Na5 Ni1 O2 S1 [No. 123], (100) plane strained biaxially by +1%
functional: DFT (PBEsol)
N(E) within ~0.2 eV of E_F: 0.611 states/eV per atom
spin polarization near the Fermi level: -100 %
largest single-site spin moment (m_max): 0.782 Bohr magnetons
E(ε) − E(0): 1.064 meV atom⁻¹
⟨σ_∥⟩ (tension positive): 0.989 GPa